DFT-r2SCAN predicts that the (1 0 0) face of NiPdSrSb2 (No. 129) (t_film = 9.0 Å) has a specific surface energy of 0.69 J/m^2.

HLE17 predicts that an atomically thin sheet of CrCu2Se4 (No. 121) (1 layer thick) has an E_vac − E_VBM of 6.50 eV.

PBEsol+U+SOC predicts that the Gd_Nb defect in rhombohedral LN (No. 161) (1 of 8 replaced) has a total spin moment per cell of 5.002 μB, a largest local spin magnetic moment μ_spin of 6.741 μB and a maximum on-site orbital magnetic moment (absolute value) of 0.006 μB.

r2SCAN+SOC gives the Mo_Nb defect in niobium monosulfide (No. 156) (1 of 18 replaced) a D(E) averaged from about 0.4 eV below to about 0.4 eV above E_F of 0.579 states/eV per atom.